r2SCAN run on As₂BaGeSr (P2₁, no. 4), (001)-plane biaxial strain: +1.5% finished: d_max from Ba to its first coordination shell = 3.847 Å, (001) out-of-plane strain = -0.639 %